Computed values

A Br-for-P substitution in cubic In4AsP3 (space group P-43m) (ordered alloy) was studied in r2SCAN+rVV10, where its d_min(Br–In), q = +2 equals 2.93 Å and its Br displacement from the ideal lattice site, charge state +2 equals 0.01 Å.